First-principles data

Formula  Symmetry  Functional  B_0 [GPa]
HfGe2  #70  r²SCAN  123
Hf6RuSn2  #189  r²SCAN  127